Calculated properties

With r²SCAN, we obtain for neutral Cu in an interstitial position in ZnHgMgTe3 in P3m1 (24-atom cell, from the pure elements) (remark: doubtful: it includes the strain energy of another functional's geometry) a defect formation enthalpy ΔH_f of 1.5 eV. Calculations on a Sr substitutional on Ba in PtBaSi3 in I4mm (1 in 5) with r²SCAN yield a substitution energy E_sub of -0.2 eV. Calculations on a neutral Mo-on-W antisite defect in MoWSi4 in C2/m (36-atom cell, from the pure elements) with PET-OMat-S (machine-learned potential) yield a defect formation enthalpy ΔH_f of -0.5 eV. Calculations on a Sn2Zn2GeO8(1 0 0) slab in C2/m (10.4 Å film) with GGA-PBEsol yield a conduction band minimum below the vacuum level of 5.3 eV. Calculations on PbSn3Se2S2 in P4/mmm with PET-OMat-S (machine-learned potential) (remark: doubtful: the cell and its end members may not have kept one structure) yield a ΔH_mix relative to Sn3PbSe4 (Pm-3m) and Sn3PbS4 (Pm-3m) of 17.79 meV per atom. With PBE+D3(BJ), we obtain for Ti3F6Br4Cl2 in C2/m an average Cl nearest-neighbor distance of 2.243 Å and an average Br nearest-neighbor distance of 2.400 Å. With GGA-PBEsol, we obtain for a Si2CGe(1 0 0) slab in P-4m2 (8.7 Å film) a surface energy per unit area of 1.0 J/m2. Calculations on B on a lattice site in a sheet of C (under +2% of biaxial strain in its plane, 12.5% B) with GGA-PBEsol yield a vertical height h between the lowest and highest atoms of 0.000 Å, a mean dopant–neighbour distance over the 3 closest atoms of 1.489 Å and a change in the in-plane area per atom of 0.000 %. Calculations on a rock-salt ScS(0 0 1) slab (10.3 Å film) with PET-OMAD-S (machine-learned potential) yield a surface energy per unit area of 0.6 J/m2. Calculations on an AlTlPAs(0 1 0) slab in Pm (10.4 Å film) with HSE06+D3(BJ) yield a conduction band minimum below the vacuum level of 4.1 eV. Calculations on a SnHfO4(0 1 0) slab in P21/m (5.2 Å film) with GGA-PBEsol yield a conduction band minimum below the vacuum level of 4.6 eV. Calculations on an Al2PAs(11-20) slab in R3m (17.7 Å film) with HSE yield a calculated energy gap of 1.6 eV. Calculations on the (100) surface of Ta2CN in Imm2 (6.0 Å film) with PET-MAD-S 1.6 (machine-learned potential) yield a surface energy per unit area of 3.3 J/m2. With GGA-PBE, we obtain for Au3Na2KSb2 in R3m (remark: doubtful: the cell and its end members may not have kept one structure) a ΔH_mix relative to K3Au3Sb2 (R-3m) and Na3Au3Sb2 (R-3m) of 32.67 meV per atom. With DFT-LDA, we obtain for HgCdSr2 in Fm-3m a density of states N(E) averaged over approximately E_F ± 0.4 eV of 0.640 states/eV per atom and a ΔH_mix relative to SrCd (Pm-3m) and SrHg (Pm-3m) of 3.272 meV per atom. With MACE-MPA-0 (machine-learned potential), we obtain for a ZnLi2GeO4(0 1 0) slab in C2/m (5.8 Å film) a surface energy per unit area of 1.0 J/m2. With PW91, we obtain for a neutral S-on-Se antisite defect in Pb2SSe in R-3m (under +1.5% of biaxial strain in the (0001) plane ({111} on the underlying cubic axes), 28-atom cell, from the pure elements) (remark: doubtful: it includes the strain energy of another functional's geometry) a defect formation enthalpy ΔH_f of -0.1 eV. With DFT-LDA, we obtain for a Bi substitutional on Mg in Zn2CdMgS4 in Amm2 (1 in 4) a calculated largest E_g near the Fermi energy of 1.436 eV and a calculated energy of the lowest unoccupied state relative to the highest occupied state of 0.000 eV. With DFT-LDA, we obtain for the neutral Bi vacancy (site 1 of 2) in GeBi2Sb2Te7 in P3m1 (48-atom cell) (remark: doubtful) a total spin magnetic moment of the cell of 0.211 μ_B and a maximum atom-resolved spin moment of 0.019 μ_B. Calculations on the neutral Ga vacancy (next to 5 Al and 7 Ga) in AlGa in Pm (32-atom cell) with GGA-PBEsol yield an average outward displacement of the defect's nearest neighbors of -0.078 Å and a maximum displacement of a host atom from its unrelaxed position of 0.151 Å. Calculations on a Sn2PdAu(11-20) slab in P-3m1 (6.3 Å film) with GGA-PBE yield a mean NN distance of 2.730 Å, a film thickness measured between the outermost atomic centers of 4.108 Å and a minimum interatomic distance of 2.675 Å. Calculations on a neutral Se-on-Pt antisite defect in PtSnS2Se2 in P3m1 (24-atom cell, from the pure elements) with DFT-LDA (remark: doubtful: it includes the strain energy of another functional's geometry) yield a defect formation enthalpy ΔH_f of 1.6 eV. With HSE06@PBE, we obtain for an atomically thin sheet of Si3GeC2O4 in C2 (1 layer) a calculated energy gap of 3.5 eV. With GGA-PBE, we obtain for the (11-20) surface of CoFe in R-3m (6.2 Å film) a density of states N(E) averaged over approximately E_F ± 0.2 eV of 1.173 states/eV per atom, a spin polarisation in the vicinity of the Fermi level of -65.65 % and a maximum atom-resolved spin moment of 2.826 μ_B. With DFT-LDA, we obtain for N substituting for O (next to 2 Al and 1 Si) in Ga2Al2SiO8 in Cm (6.25% N) a total spin magnetic moment of the cell of 1 μ_B and a maximum atom-resolved spin moment of 0.277 μ_B. Calculations on a ZnMgO2(0 1 0) slab in Cm (8.2 Å film) with DFT-LDA yield a conduction band minimum below the vacuum level of 4.0 eV. Calculations on a (10-10) thin film of Co (about 11 Å thick, with Rh for the outermost Co) with LDA (VWN) yield a density of states N(E) averaged over approximately E_F ± 0.2 eV of 1.102 states/eV per atom, a spin polarisation in the vicinity of the Fermi level of -41.03 % and a maximum atom-resolved spin moment of 1.721 μ_B. Calculations on a S substitutional on N in Ga2NP in P3m1 (1 in 9) with GGA-PBE yield a substitution energy E_sub of -1.2 eV. With AM05, we obtain for an In substitutional on Ir in IrO2 in Pa-3 (1 in 8) a density of states N(E) averaged over approximately E_F ± 0.4 eV of 0.596 states/eV per atom. With GGA-PBE, we obtain for an Au substitutional on Ni (site 2 of 3) in Al5Ni3 in P4/mmm (16.7% Au) a density of states N(E) averaged over approximately E_F ± 0.4 eV of 0.383 states/eV per atom. With GGA-PBEsol, we obtain for a zinc-blende CdTe(1 1 0) slab (4.6 Å film) a conduction band minimum below the vacuum level of 3.4 eV. In the lab, CdTe (F-43m) shows an electron affinity of 4.5 eV (300 K). With WC, we obtain for Sn2Pb3S4Se in R3m (remark: doubtful: it includes the strain energy of another functional's geometry) an enthalpy of formation of -0.6 eV atom⁻¹.